DFT results

## (10-11)-oriented IrPt surface [R-3m, rhombohedral], 7.1 Å thick film
r2SCAN meta-GGA results
DOS near E_F (about ±0.2 eV): 1.382 states/eV per atom

## (100)-oriented IrB surface [P4/nmm, tetragonal], 4.3 Å thick film
DFT (PBEsol) results
remark: doubtful
DOS near E_F (about ±0.2 eV): 0.560 states/eV per atom

## KScTi2O6 [C2/c], Ca substituting for Sc, 1 in 4
r2SCAN meta-GGA results
lattice constant a: 9.301 Å
lattice parameter b: 11.62 Å
length of lattice vector c: 6.506 Å
mean dopant–neighbour distance over the 4 closest atoms: 2.221 Å
ΔV/V (per-atom volumes): 1.291 %

## Ti3B4 [Immm, orthorhombic]
MS-PBEl results
remark: doubtful: it includes the strain energy of another functional's geometry
ΔH_f: -0.94 eV/atom

## Ta2WAl [P4/mmm, tetragonal]
HSEsol results
elastic tensor component C33: 370.7 GPa
elastic tensor component C44: 123.8 GPa
Poisson's ratio ν_H in the Hill approximation: 0.296
longitudinal sound velocity v_l (polycrystalline): 4.985 km s⁻¹
shear sound speed (polycrystalline): 2.685 km s⁻¹
θ_D from elastic constants: 350.8 K

## Na4CdAs2 [R-3m, rhombohedral], tin substitutional on arsenic, 1 in every 14 substituted
r2SCAN meta-GGA results
ΔE_sub: 1.94 eV

## ErTiGe, (001) film, about 8 Å thick, with Y for the outermost Er
HSE06 hybrid DFT results
calculated bandgap energy: 0.00 eV

## UCu2P2O10 [C2/m, monoclinic], chlorine substitutional on oxygen (site 4 of 4), 1 in every 20 substituted
r2SCANh results
remark: doubtful
total magnetization of the cell: 0.000 μB
largest atomic spin magnetic moment: 0.662 μB